* Ru(0001) surface with a 1/4 ML p(2×2) oxygen adlayer in hcp hollow sites, surface O atom (bonded to Ru, and to C of the adsorbate; 0.8 Å above the adsorbate-free surface's top heavy atom) beside reacted dicobalt hexacarbonyl tert-butylacetylene (split into C12H9Co2O6 (on O and Ru) and H (on Ru)), surface coverage 0.57 nm⁻²: r²SCAN+rVV10 (remark: other products may be lower) O-Ru bond distance 2.13 Å, length of the O-C bond to the adsorbed species 1.29 Å